Calculated properties

- Cu at the Σ5 (001) twist grain boundary in bcc Mo, substituting on the most compressed Mo site, one solute atom per 0.99 nm²: r2SCAN meta-GGA (remark: this method missed its lab check) segregation energy from substitutional solution in bulk molybdenum (negative when the solute is bound) -0.67 eV